A (001) slab of SrHN (Cmcm) (film 8.1 angstroms in thickness) was studied in HISS (remark: doubtful: it includes the strain energy of another functional's geometry), where its surface energy equals 0.36 J/m2. Within HISS, a (110) slab of Zr-Ru-Zn compound Zr2RuZn (P4/mmm) (film 9.2 angstroms in thickness) is found to have a theoretical Eg of 0.00 eV. A (100) slab of Ta2W3Si10 (tantalum tungsten silicide) (C2/m) (film 12.5 angstroms in thickness) was studied in r2SCAN, where its average nearest-neighbor distance equals 2.589 Å, its film thickness t from the outermost nuclear positions equals 12.02 Å and its smallest interatomic separation equals 2.528 Å. Ca3MgC6 (calcium magnesium carbide) (Pm) was studied in TASK, where its electron effective mass equals 0.92 m_e. Within LDA, A15 Ta3Au (Pm-3n) is found to have a density of states N(E) averaged over approximately EF ± 0.4 eV of 1.086 states/eV per atom. Within HSE06, a mercury atom occupying a zinc lattice site (Hg_Zn) in MgCdZnSe3 (magnesium cadmium zinc selenide) (Cm) (site fraction 1/6) is found to have a theoretical largest eigenvalue gap in the neighborhood of the Fermi level of 2.175 eV and a theoretical energy gap between occupied and unoccupied states of 2.175 eV. The (110) surface of Gd3CuO6 (P-1) (11.8 Å film) was studied in PBEsol (remark: doubtful: the cells may differ in a second way, such as a distortion that only some of them made, so their differences needn't come from the stated change), where its average nearest-neighbor distance equals 2.030 Å, its film thickness t from the outermost nuclear positions equals 10.64 Å and its smallest interatomic separation equals 1.832 Å. A (001) slab of CuPbAsO4 (P-1) (film 15.0 angstroms in thickness) was studied in HLE16, where its theoretical direct band gap equals 2.496 eV. Within r2SCAN+D3(BJ), a two-dimensional crystal of HfP2O6F2 (P-3m1) (2L) is found to have an EA of 2.77 eV. A (11-20) slab of corundum-type V2O3 (R-3c) (film 4.8 angstroms in thickness) was studied in PBEsol (remark: doubtful), where its surface energy equals 1.51 J/m2. Within PBEsol, the Ta-W compound Ta4W5 (I4/mmm) is found to have a B0 of 267 GPa. Within r2SCAN, a neutral oxygen interstitial (O_i) in MgZr2N (magnesium zirconium nitride) (R3m) (28 atoms per supercell) is found to have a density of states N(E) averaged over approximately EF ± 0.4 eV of 0.531 states/eV per atom. Within LDA, the (001) surface of TiPdAu2 (Pmmn) (9.9 Å film) is found to have a density of states N(E) averaged over approximately EF ± 0.2 eV of 0.844 states/eV per atom. A (100) slab of V3Si2 (vanadium silicide) (P4/mbm) (film 9.5 angstroms in thickness) was studied in PET-MAD-S 1.6 (machine-learned potential), where its surface energy equals 2.89 J/m2. Within PBEsol, a sulfur atom occupying an antimony lattice site (S_Sb) in AuSnSb (gold tin antimonide) (P213) (site fraction 1/8) is found to have a ΔE_sub of -0.12 eV. A (010) slab of wolframite InNbO4 (film 5.8 angstroms in thickness) was studied in PBEsol, where its surface energy equals 0.77 J/m2. Within HSE06+D3(BJ), a two-dimensional crystal of Na2PtI6 (sodium platinum iodide) (R-3) (2L) is found to have a theoretical direct band gap of 2.140 eV. Rb4ZrTiSb4 (I222) was studied in r2SCAN50 (remark: doubtful: it includes the strain energy of another functional's geometry), where its alloy formation enthalpy from the Ibam parent compounds Rb2TiSb2 and Rb2ZrSb2 equals 3.940 meV/atom. The (100) surface of BaGa2Ge2 (I4/mmm) (13.4 Å film) was studied in WC (remark: doubtful), where its density of states N(E) averaged over approximately EF ± 0.2 eV equals 0.389 states/eV per atom. Within r2SCAN, CdSn3Se4 (cadmium tin selenide) (P4/mmm) is found to have an a-axis lattice constant of 4.214 Å and a c-axis lattice parameter of 11.82 Å. Li substituting for Pd in Sr2PdSn3 (Fmmm) (1 in 4) was studied in MACE-MPA-0 (machine-learned potential), where its ΔE_sub equals 0.53 eV. Within r2SCAN+SOC, a (100) slab of Mg-Ti-Pt compound MgTi2Pt2 (P4/mbm) (film 7.5 angstroms in thickness) is found to have a surface energy of 2.27 J/m2. A (110) slab of CaZn2Sb2 (calcium zinc antimonide) (Amm2) (film 12.2 angstroms in thickness) was studied in LDA (remark: doubtful: the cells may differ in a second way, such as a distortion that only some of them made, so their differences needn't come from the stated change), where its EA equals 3.86 eV. Within PBEsol, Co4ZnSi3 (cobalt zinc silicide) (R3) is found to have an a-axis lattice constant of 6.209 Å, a c-axis lattice parameter of 7.829 Å, a density ρ of 7.344 g/cm^3, an average nearest-neighbor distance of 2.282 Å and a mean interatomic distance between zinc and its 13 nearest neighbouring atoms of 2.554 Å. A (010) slab of Cu2ZnSiS3Te (Cm) (film 11.3 angstroms in thickness) was studied in LDA, where its theoretical direct band gap equals 1.689 eV. Within DD-RSH-CAM, Cu substituting for Ni in Rb2NiF4 (I4/mmm) (1 in 4) (remark: doubtful) is found to have a theoretical largest eigenvalue gap in the neighborhood of the Fermi level of 9.614 eV. A (010) slab of Ti-Ta-Mo compound Ti2TaMo6 (C2/m) (film 19.8 angstroms in thickness) was studied in optB88-vdW, where its density of states N(E) averaged over approximately EF ± 0.2 eV equals 0.926 states/eV per atom. Within BEEF-vdW, a neutral palladium-on-tin antisite defect (Pd_Sn) in Zr-Pd-Sn compound ZrPdSn (P63/mmc) (pure-element reservoirs, 36-atom supercell) (remark: doubtful: it includes the strain energy of another functional's geometry) is found to have an energy of formation of -0.23 eV. the Ag-Ga compound Ag2Ga (P-62m) was studied in PBEsol, where its mean atomic volume equals 16.3 Å³/atom. Within HISS, RbKNaSb (rubidium potassium sodium antimonide) (F-43m) is found to have a theoretical Eg of 1.56 eV. A two-dimensional crystal of Pt2SSe3 was studied in TM, where its IP equals 5.91 eV. The (010) surface of Cu2HgGeSSe3 (Cm) (8.0 Å film) was studied in LDA, where its EA equals 4.63 eV.